{"formula": "W(CO)6 adsorbed on a free monolayer of WS2", "case": "coverage 0.72 per nm², intact", "xc": "r2SCAN+rVV10", "shortest nonbonded O···S distance between adsorbate O and surface S [Å]": 3.38}